Calculations on MnNiIr (space group Imm2) with DFT (PBE) yield a magnetization M of 0.00 μB/atom.
Calculations on CsKTl2S4 (space group I422) with r2SCAN meta-GGA yield a magnetization M of 0.00 μB/atom.
Calculations on ThPt2B2C (space group I4/mmm) with r2SCAN meta-GGA yield a magnetization M of 0.00 μB/atom.
With DFT (PBE), we obtain for CsBiO2 (space group C2/c) a magnetization M of 0.00 μB/atom.
With DFT (PBEsol), we obtain for Dy2Ga5Al2Ge5 (space group P1) (remark: 4f moments left out) a magnetization M of 0.00 μB/atom.
Calculations on Sr3YCrTc3O12 (space group P1) with r2SCAN+U yield a magnetization M of 0.00 μB/atom.
With r2SCAN+U, we obtain for NaFe2O3 (space group P2_1) (remark: the magnetic order is undecided) a magnetization M of 0.17 μB/atom.
With r2SCAN+rVV10, we obtain for Rb2SiCl6 (space group Fm-3m) a magnetization M of 0.00 μB/atom.
With r2SCAN+U+rVV10, we obtain for MnTcI6 (space group P-31m) (remark: the magnetic order is undecided) a magnetization M of 0.25 μB/atom.
Calculations on La2MnAs2Se (space group Pmmn) with r2SCAN meta-GGA yield a magnetization M of 0.00 μB/atom.
Calculations on RbAgF2 (space group Pa-3) with r2SCAN meta-GGA yield a magnetization M of 0.00 μB/atom.
Calculations on CsZnSb (space group P6_3/mmc) with r2SCAN+rVV10 yield a magnetization M of 0.00 μB/atom.